Compound  Symmetry  System  Functional  Remark  Result
Pd3In  P63/mmc  (0001) surface, 9.1 Å film  r²SCAN+SOC  -  vacuum work function 4.81 eV
Ge6Se3SnTe4  Cm  Al at the Sn position, 1-in-4 replacement  DFT-PBEsol  -  computed energy of the lowest unoccupied state relative to the highest occupied state 0.000 eV
TiNb4C4 (titanium niobium carbide)  I4/m  -  MACE-MPA-0 (machine-learned potential)  -  frequency of the lowest Γ-point optical mode (negative values denote imaginary frequencies) 164.6 1/cm
CN4Ta5  P-6m2  -  DFT-PBEsol  -  incompressibility 349 GPa
(010)-oriented intermetallic Fe2Pd6Cu surface  Fmmm  t_film = 10.9 Å  DFT-PBEsol  -  specific surface energy 1.70 J m-2
intermetallic Ca2Zn3In  Cm  -  DFT-PBEsol  -  Debye temperature from elastic constants 286.5 K
Pd2Ge (palladium germanide)  I4/mmm  neutral Ge vacancy, Pd-rich environment, 24 atoms per supercell  DFT (LDA)  doubtful: it includes the strain energy of another functional's geometry  energy of formation 1.66 eV
intermetallic Mg3ZnIn2  P4/mmm  -  DFT-PBEsol  -  ΔHf -0.10 eV atom⁻¹
intermetallic NaSrBi  -  (10-10) surface slab, ~7 Å thick, indexed on the ordered crystal's axes  DFT (LDA)  -  E_vac − E_VBM 3.37 eV
As5Ga8P3  R3m  neutral As vacancy (site 3 of 5), pure-element reservoirs, 48-atom supercell  GAM  doubtful: it includes the strain energy of another functional's geometry  energy of formation 2.52 eV
Cd3Hg5Se8 (cadmium mercury selenide)  Pm  Zn at the Cd position (site 1 of 3), 1-in-6 replacement  AM05  doubtful: it includes the strain energy of another functional's geometry  energy of substitution -0.04 eV
Bi2O10Se3  C2/c  -  mBEEF  -  computed largest gap near EF 3.866 eV; computed energy of the lowest unoccupied state relative to the highest occupied state 3.866 eV
Al7As8Cd2GeS2  R3m  dopant pair: middle  DFT (LDA)  doubtful: it includes the strain energy of another functional's geometry  defect pairing energy (negative when pairing is favourable) 0.015 eV
(010)-oriented intermetallic Co2Pt2NiAl surface  C2/m  t_film = 3.7 Å  vdW-DF-cx  -  computed energy gap 0.00 eV
NbVC (niobium vanadium carbide)  Pnma  -  DFT-r2SCAN  -  atomic volume 12.5 Å3/atom
Cd7S4Se2Te  R3m  -  DFT-HSE06  -  computed largest gap near EF 0.641 eV; computed energy of the lowest unoccupied state relative to the highest occupied state 0.641 eV